First-principles data

[HISS] Sc₂GaSi₂ (P4/mbm): lowest optical phonon at the zone centre (negative if imaginary) = 97.52 cm⁻¹
[PBEsol] BeZnTe₂ (P3m1), (0001) biaxial strain, ε = -2.25%: lowest optical phonon at the zone centre (negative if imaginary) = 50.95 cm⁻¹, mean lattice thermal conductivity at 300 K = 21.41 W/(m K), lattice thermal conductivity across the c axis at 300 K = 23.19 W/(m K), lattice thermal conductivity along the c axis at 300 K = 17.84 W/(m K), mean lattice thermal conductivity at 300 K with a single isotope of each element = 23.30 W/(m K)